{"formula": "methylated amorphous SiO₂ as a model for SiOCH, with 2.8 Si–CH₃ nm⁻² and 1.4 OH nm⁻²", "case": "GeH4 adsorbed, supercell area 1.45 nm², p_gas = 10 Pa", "xc": "transition-state theory on ωB97M-V//r2SCAN+rVV10", "remark": "not checked against measurements; one patch of a glass that a learned potential made; the slab may have a lower form", "log10(equilibrium coverage) of the molecularly adsorbed species at 250 °C, as a fraction of sites and with reactions neglected": -7.3}